Crystal, Symmetry, Method, Result
rhombohedral BaCd2P2O8, No. 148, DFT (r2SCAN), bulk modulus B 70 GPa
L12 IrMn3, No. 221, DFT (r2SCAN), modulus of rigidity 94 GPa; modulus of elasticity in tension 231 GPa